First-principles data

According to PBE, rhombohedral AlGa5N6 (R3, No. 146) has a volume of 11.6 Å³ per atom.